Computed values

crystal, case, functional, remark, result
vacuum-separated HfO2 (111) slab containing 5 cation planes and constructed from the non-centrosymmetric orthorhombic structure (space group Pca2_1), "polar axis c, 1×2 cell, with 1 × (O²⁻ added on the positive face and O²⁻ taken off on the negative face) per 90 Å² cell", r2SCAN+rVV10, not checked against measurements, polar displacement in the film's middle as a share of the bulk's (along the bulk's direction) 103 %; polar displacement of the cations relative to the anions in the film's middle (in-plane magnitude) 0.234 Å; polar displacement of the cations relative to the anions in the film's middle (toward the positive face) 0.182 Å
a free-standing (001) film of 8 cation layers cut from polar orthorhombic (Pca21) ZrO2, "polar axis c, with 1 × (OH⁻ added on the positive face and H⁺ added on the negative face) per 27 Å² cell", r2SCAN+rVV10, not checked against measurements, polar displacement in the film's middle as a share of the bulk's (along the bulk's direction) 109 %; polar displacement of the cations relative to the anions in the film's middle (in-plane magnitude) 0.004 Å; polar displacement of the cations relative to the anions in the film's middle (toward the positive face) 0.315 Å
free-standing wurtzite (P6_3mc) ZnO(10-10) slab with 8 cation layers, bare, r2SCAN+rVV10, not checked against measurements, polar displacement in the film's middle as a share of the bulk's (along the bulk's direction) 100 %; polar displacement of the cations relative to the anions in the film's middle (in-plane magnitude) 0.627 Å; polar displacement of the cations relative to the anions in the film's middle (out-of-plane magnitude) 0.000 Å
free-standing wurtzite (P6_3mc) GaN(10-10) slab with 6 cation layers, "2×1 cell, with 3 H2O taken up on each face per 33 Å² cell", r2SCAN+rVV10, not checked against measurements, polar displacement in the film's middle as a share of the bulk's (along the bulk's direction) 100 %; polar displacement of the cations relative to the anions in the film's middle (in-plane magnitude) 0.640 Å; polar displacement of the cations relative to the anions in the film's middle (out-of-plane magnitude) 0.000 Å
vacuum-separated Hf0.5Zr0.5O2 (001) slab containing 6 cation planes and constructed from the non-centrosymmetric orthorhombic structure (space group Pca2_1), "polar axis c, Hf and Zr in alternate planes, at -3% biaxial strain, with 1 × (OH⁻ added on the positive face and H⁺ added on the negative face) per 25 Å² cell", r2SCAN+rVV10, not checked against measurements, polar displacement in the film's middle as a share of the bulk's (along the bulk's direction) 102 %; polar displacement of the cations relative to the anions in the film's middle (in-plane magnitude) 0.010 Å; polar displacement of the cations relative to the anions in the film's middle (toward the positive face) 0.315 Å